First-principles data

compound & space group & case & theory & remark & isotropic ⁶⁷Zn hyperfine coupling a [MHz] & axial ⁶⁷Zn hyperfine coupling b (A∥ = a + 2b) [MHz] \\
\hline
zincite (ZnO) & - & complex formed by a N dopant on an O site and a vacancy on the Zn sublattice (N_O–V_Zn), charge -2, spin 1/2, about Cs symmetry, nucleus: Zn with 1 N at 1.91 Å and 3 O at 1.96 to 2.03 Å, 1.91 Å from the atom with the most spin & r²SCAN on HSE06 geometries & the isotropic part lacks core polarization & -34.9 & 3.24 \\
InGaZnO4 & P2/m & vacancy of In, Ga and Zn ordered in rows, charge -1, spin 1, on the In site with 6 O at a mean 2.19 Å, about C2h symmetry, nucleus: Zn with 5 O at 1.96 to 2.21 Å, 2.02 Å from the atom with the most spin, mean of 2 alike & PBEsol on HSE06 geometries & this charge is never the stable one; the isotropic part lacks core polarization & -12.4 & 3.22 \\
diamond cubic Si & Fd-3m, no. 227 & complex formed by Zn at a substitutional site and an interstitial O atom (Zn_Si–O_i), charge -1, spin 1/2, about Cs symmetry, nucleus: Zn with 4 Si at 2.34 to 2.48 Å, part of the defect, 2.48 Å from the atom with the most spin & DD-PBE0 on HSE06 geometries & the isotropic part lacks core polarization & -9.60 & 10.8 \\